Calculated properties

According to r2SCAN, V_O near the a-HfO2/a-InGa3Zn2O8 interface (0.7 Å into the amorphous InGa3Zn2O8 from interface 1, total charge 0, reaction: the O vacancy + H2 → 2 H on its cations) (remark: one path at one site in one model; an end point may not be fully relaxed; more than one step, with one saddle converged; not checked against measurements) has an Ea (forward) of 1.41 eV. At the B3LYP-D4/C-PCM level, the first transition state for hydrolysis of the Ga-As bond of the GaAs cluster model Ga(OH)2(H2O)-AsH2 in aqueous solution (2 further explicit waters, in pure water, hydrolysis; at this point: H transfer) shows a length of the Ga–As bond to the leaving group of 2.445 Å and a modulus of the imaginary frequency ωi of 1095 cm-1. According to a collision-limit estimate on ωB97M(2)//PBE0-D3(BJ), the gas-phase reaction Mg(acac)2(NH2Me) → Mg(acac)2 + MeNH2 (acac: acetylacetonato) (remark: not checked against measurements) has an upper bound on log10(k∞/s⁻¹) at 200 °C of 10.5, an upper bound on log10(k∞/s⁻¹) at 300 °C of 11.7 and an upper bound on log10(k∞/s⁻¹) at 400 °C of 12.6. At the LDA on r²SCAN+rVV10 geometries level, a wurtzite-phase AlN(0001) capacitor with RuO2-terminated SrRuO3(001) top and bottom electrodes shorted together (8 cation planes thick, cubic perovskite SrRuO3 strained to fit the film, single domain) (remark: the same calculation in r2SCAN+rVV10 missed its lab check; an electrode reconstructed; an interface reacted; sensitive to spin; includes any change in the interface's bonding) shows a ferroelectric modulation of the electron barrier height (polarisation away from minus towards the electrode) of 0.77 eV. According to r2SCAN, the 12 non-hydroxyl O atoms (those within 4 Å of the defect) at interstitial H (charge -1; as a hydroxyl; nearest metals Zn at 2.5 Å, Ga at 2.5 Å, In at 2.7 Å, Ga at 2.8 Å and Ga at 2.8 Å) in amorphous 2:2:1 indium-gallium-zinc oxide (remark: not checked against measurements; a learned potential made the glass; metals trap two of the electrons, and in HSE06 such forms are almost never as stable as charge +1; without the cell's charged background, about 0.2 eV higher per unit of positive charge) has an initial-state ⟨EB(defect) − EB(no defect)⟩ for the O 1s level of the same atoms of -0.10 eV. According to B2GP-PLYP-D3(BJ)//ωB97X-D3(BJ), fragmentation of the vapor-phase tetrahydrofuran adduct SiCl2·THF on electron capture into a neutral chlorine atom and [SiCl·THF]⁻ (a cluster of weakly bound fragments) (thf: tetrahydrofuran) (remark: not checked against measurements) has a thermochemical threshold Eth(0 K) of 3.74 eV. According to RPBE on r²SCAN+rVV10 geometries, single Mn atom on free-standing monolayer 1H-MoTe2 with a single Mo vacancy (remark: the same calculation in r2SCAN+rVV10 missed its lab check) has a maximum binding energy over all sites, relative to the free atom (positive = bound) of 6.00 eV, an energy at the penetration transition state, referenced to the free atom of -1.02 eV, a ΔE at the most stable site, relative to an adatom on the defect-free sheet of -5.83 eV and an ETS for penetration vs. adatom on the pristine sheet of -0.84 eV. At the PBE0-D3(BJ)//ωB97X-D3(BJ) level, the gas-phase dissociative electron attachment e⁻ + GeMe3(iPr) → GeMe3⁻ + iPr (remark: not checked against measurements) shows a thermochemical threshold Eth(0 K) of 1.89 eV. At the r2SCAN level, an O atom (bonded to 1 In and 3 Zn; 3.93 Å from the defect) at an O vacancy (charge 0; the missing O was bonded to 2 In, 1 Ga and 1 Zn; nearest metals Zn at 1.8 Å, In at 1.9 Å, In at 2.7 Å, Ga at 3.3 Å and Ga at 3.5 Å) in amorphous InGaZnO4 (cooled at 270 K/ps) (remark: not checked against measurements; a learned potential made the glass; includes a lasting rearrangement of the glass; with the core hole its sign may differ) shows an O 1s binding energy shift in the initial-state approximation, relative to the O mean in the pristine film of -0.42 eV and an O 1s binding energy shift without final-state effects, relative to the same atom in the absence of the defect of -0.36 eV. According to harmonic transition-state theory on r²SCAN+rVV10//rev-vdW-DF2, *RuCl4 → *RuCl3 + *Cl on RuAl(100) (Al-terminated) (remark: the same calculation in rev-vdW-DF2 missed its lab check on barriers; may be bound too weakly, as this method favours another spin) has a decadic logarithm of the forward rate coefficient in s⁻¹ at 200 °C of 7.1, a decadic logarithm of the forward rate coefficient in s⁻¹ at 300 °C of 8.2, a decadic logarithm of the forward rate coefficient in s⁻¹ at 400 °C of 8.9 and a log10 of the reactive sticking coefficient at 300 °C of 0.0. According to r²SCAN+rVV10, a surface O atom (bonded to 2 Al, and to Si of the adsorbate; accepting an H bond from O; 0.2 Å above the adsorbate-free surface's top heavy atom) beside the adsorbed product of the step O-H* + SiHCl3 → O-SiHCl2* + HCl on hydroxylated α-Al2O3(0001), with 15.3 bridging OH per nm² (coverage 0.73 per nm²) (remark: the product may have lower forms) has a minimum bond distance r_min(O–Al) of 1.85 Å, a max. O-Al bond distance of 2.08 Å, an O–Si bond length to the adsorbate of 1.60 Å and a H···acceptor distance of the hydrogen bond accepted from O of 2.28 Å. According to transition-state theory on rev-vdW-DF2//r²SCAN+rVV10, the reaction CH3* + H* → CH4(g) (recombinative desorption) at the two atoms of one dimer (In-CH3 and P-H) on otherwise adsorbate-free InP(001) in the 2×4 mixed-dimer structure (2.77 nm² surface cell) (remark: r2SCAN+rVV10 missed its lab check on barriers) has a log k (base 10, s⁻¹), 400 °C of 1.9, a log k (base 10, s⁻¹), 550 °C of 3.9 and a log k (base 10, s⁻¹), 700 °C of 5.2.